Computed values

Task: estimate the rev-vdW-DF2 result for a chemisorbed H atom on acac-modified Mo(321) (ligand density 1.8 nm⁻²) (1.67 nm² cell, acac: acetylacetonate) (remark: this method missed its lab check on clean surfaces; the layer has a lower arrangement that the search missed; the clean surface's cell may differ in width).
Answer: change in adsorption energy from the clean surface (positive if weaker) -0.17 eV

Task: estimate the rev-vdW-DF2 result for HCOO adsorbed on the (0001) surface of ruthenium precovered with 1.3 dmbd per nm² (1.59 nm² cell, dmbd: 2,3-dimethylbutadiene) (remark: this method missed its lab check on clean surfaces; the clean surface's cell may differ in width).
Answer: change in adsorption energy from the clean surface (positive if weaker) -0.08 eV

Q: What does r2SCAN+rVV10//rev-vdW-DF2 give for HCOO adsorbed on Ir(111) precovered with 1.9 hfac per nm² (1.61 nm² cell, hfac: hexafluoroacetylacetonate) (remark: the same calculation in rev-vdW-DF2 missed its lab check on clean surfaces; the clean surface's cell may differ in width)?
A: The change in adsorption energy from the clean surface (positive if weaker) is -0.06 eV.

Q: What does RPBE//rev-vdW-DF2 give for SiH$_3$SiHSiH$_3$* on Co/Si-terminated CoSi(100) with 1.9 EtCp/nm² (surface cell area 1.56 nm²) (remark: the same calculation in rev-vdW-DF2 missed its lab check on clean surfaces; the clean surface's cell may differ in width)?
A: The change in adsorption energy from the clean surface (positive if weaker) is 0.92 eV.

Task: estimate the optB88-vdW//rev-vdW-DF2 result for Cu(P(CH3)3)Cp adsorbed on Al-terminated θ-CuAl2(001) precovered with 6.6 CH3 per nm² (surface cell area 1.83 nm²) (remark: the same calculation in rev-vdW-DF2 missed its lab check on clean surfaces; it binds differently on the clean surface).
Answer: change in adsorption energy from the clean surface (positive if weaker) 1.05 eV